A calcium–fluorine defect pair (Ca_Ga–F_i) in wurtzite GaN (space group #186) (charge -1, C1 symmetry) was studied in RPBE at r²SCAN's lattice, where its defect bond length d_F-Ga (shortest) equals 2.080 Å.